First-principles data

| formula | system | functional | remark | ¹⁷O quadrupole coupling constant (C_Q) [MHz] |
|---|---|---|---|---|
| amorphous InGaZnO4 generated with a cooling rate of 270 K/ps | O atom (bonded to 2 In and 2 Zn at 1.94 to 2.20 Å), quenched sample no. 4, free of defects | r²SCAN with semicore states | such values missed their lab check; a learned potential made the glass; the sign means little, as η is near 1 | -2.61 |